Formula & Space group & System & Theory & Remark & Result \\
\hline
monoclinic HfO₂ & - & nearest-neighbor Lu_Hf–C_O pair, charge +3, on the O site with 3 Hf at 2.04 to 2.14 Å, atom: O with 3 Hf at 2.13 to 2.25 Å and 1 Lu at 2.21 Å, 2.2 Å from the defect & r2SCAN ΔSCF & such values missed their lab check & O 1s core-level shift relative to the same site in the perfect crystal 0.79 eV; O 1s BE shift referenced to the mean over O sites in the pristine host 1.04 eV; initial-state contribution to the O 1s core-level shift relative to the same site in the perfect crystal 0.78 eV; ΔEB(O 1s) due to final-state effects (vs. the same site in the pristine host) 0.01 eV \\
reaction NiCp2* → Ni(cyclo[CCHCHCHCH])(Cp)* + H* on Al-terminated Ni2Al3(10-11) & - & - & RPBE//rev-vdW-DF2 & this method puts whole depositions too far uphill & reaction energy with each species adsorbed separately -1.80 eV \\
transition state of the gas-phase protolysis Ru(CH3)Cp(CO)2 + HCl → Ru(CH3)Cl(CO)2 + CpH & - & singlet reaction channel & ωB97X-V & - & magnitude of the imaginary vibrational frequency 118 1/cm; Hirshfeld group charge Q of the atoms originating from the first reactant -0.06 e \\
a-In–Ga–Zn–O with cation ratio In:Ga:Zn = 2:3:1 & - & O atom (neighbours Ga at 1.84 Å (which has 4 O), Ga at 1.87 Å (4 O), In at 2.17 Å (5 O); 2.86 Å from the defect) at an O vacancy (charge +2; the missing O was bonded to 2 Ga and 1 Zn; nearest metals Zn at 2.2 Å, In at 2.5 Å, Ga at 2.7 Å, Ga at 3.0 Å and Zn at 3.2 Å), convolved with a 1 eV broadening function, energies calibrated on the observed peak of ZnO & r2SCAN with half a core hole & such values missed their lab check; a learned potential made the glass & E_onset (O K-edge, σ = 0.25 Mb) 532.74 eV; O K-edge XAS centroid (528–548 eV) 538.77 eV; oxygen K-edge absorption peak energy (1st of 2 peaks) 536.2 eV; energy of the 2nd of 2 maxima in the oxygen K-edge X-ray absorption spectrum 542.5 eV \\
N₂H₄ adsorbed on Ir(211) precovered with hexafluoroacetylacetonate at 1.6 per nm² & - & 1.82 nm² cell, hfac: hexafluoroacetylacetonate & r2SCAN+rVV10//rev-vdW-DF2 & the same calculation in rev-vdW-DF2 missed its lab check on clean surfaces & energy of adsorption (negative = exothermic) -3.03 eV \\
tantalum silicide Ta₂Si & I4/mcm, tetragonal & freestanding 0.83-nm-diameter nanowire oriented along the [100] direction, wire stoichiometry Ta₁₄Si₇, 21 atoms in the 1D unit cell, temperature 300 K, axial current flow & PBEsol + non-self-consistent spin-orbit coupling on rescaled r2SCAN geometries & not checked against measurements; functionals differ widely on its moments & ballistic-limit conductance (chemical potential shift Δμ = -0.2 eV) 1.33 G₀; ballistic-limit conductance (chemical potential shift Δμ = -0.1 eV) 1.93 G₀; ballistic-limit conductance (chemical potential shift Δμ = +0.1 eV) 1.49 G₀; ballistic-limit conductance (chemical potential shift Δμ = +0.2 eV) 2.05 G₀ \\
Ti(CH3NCH2)(N(CH3)2)3 adsorbed on Si/Ti-terminated C54-TiSi2(131) (axes a < b < c) & - & - & RPBE//rev-vdW-DF2 & the same calculation in rev-vdW-DF2 missed its lab check & ΔE_form (ref. Ti(s), CH₄(g), NH₃(g), H₂(g)) 7.75 eV \\
bulk SnF4 & I4/mmm & etch reaction SnF4(s) + 4 HCOOH(g) → Sn(HCOO)4(g) + 4 HF(g) & HSE06-D3(BJ)//r2SCAN+rVV10 & only r2SCAN+rVV10 has a lab check's verdict & overall reaction energy, normalised to the number of atoms removed 1.45 eV \\